Cd3HgS2Se2 [Cm] by PBE+D3 -> hole effective mass (harmonic mean over directions) 0.165 mₑ
monoclinic MgZn$_3$O$_4$ [Pm, #6] by DFT (PBEsol) -> hole effective mass (harmonic mean over directions) 0.663 mₑ